Formula	Space group	Case	Functional	Shortest Ga–As bond length at peak stress among bonds present in the unstrained crystal [Å]	Longest Ga-As distance at maximum stress among pairs that are neighbours in the undeformed lattice [Å]
GaAs (gallium arsenide)	F-43m	under a constant hydrostatic pressure of 8 GPa, in tension along [111], other stresses relaxed, stress and strain counted from the hydrostatic state	r²SCAN	2.41	2.83